Calculated properties

crystal; case; functional; Al-site substitutional solution enthalpy of Li at solute saturation [eV]; change in supercell volume on replacing one aluminum atom with lithium [Å3]
211 MAX phase Zr2AlC; dilute limit of Li doping; LDA; 1.04; 2.6